Simulation summary

- cubic Co₄CuSe₈ in F4̄3m, no. 216, +1% (111) biaxial strain, out-of-plane dimension fixed: GAM electronic density of states near the Fermi level (within about 0.4 eV) 0.733 states/eV per atom, strain energy 1.139 meV per atom, average in-plane normal stress (+ tensile, − compressive) 1.058 GPa
- orthorhombic AsK₂Li in Cmcm, no. 63: PET-MAD-S 1.6 (machine-learned potential) (remark: without LO-TO splitting) highest phonon wavenumber at q = 0 (without LO–TO splitting) 500 cm-1
- tetragonal Ag₃Pt₄Sn in I4/mmm, no. 139, under biaxial strain of -1.2% in the (110) plane: SG4 (remark: doubtful: the k-mesh, or the interpolation on it, may be too coarse) electronic density of states near the Fermi level (within about 0.2 eV) 0.340 states/eV per atom
- tetragonal AuFeTi₄ in P4/mmm, no. 123: SevenNet-0 (machine-learned potential) elastic tensor component C44 39.79 GPa, Hill-averaged Poisson ratio 0.405, longitudinal sound velocity vl (polycrystalline) 4.837 km/s, polycrystalline transverse sound velocity 1.936 km/s, Debye temperature from elastic constants 261.0 K
- C14H12N2O4 in P-1, at 1.5 GPa: rVV10 lowest ω_opt(Γ) (< 0 if imaginary) 65.10 cm-1
- tetragonal AuGaGeSe₄ in I4̄, no. 82: DFT (PBEsol) crystal density 6.420 g cm⁻³, mean nearest-neighbour distance 2.432 Å, cell length a 5.625 Å, length of lattice vector c 10.71 Å, mean Au-site bond distance (CN = 4) 2.575 Å
- Ni3Sn4 in C2/m: HSEsol (remark: doubtful: the average over energy may be far from the value at the Fermi level itself, and can even change the other way) electronic density of states near the Fermi level (within about 0.2 eV) 0.310 states/eV per atom
- trigonal lithium hexafluorohafnate in P3̄1m, no. 162, at 9 GPa: DFT (PBEsol) static dielectric constant κ 8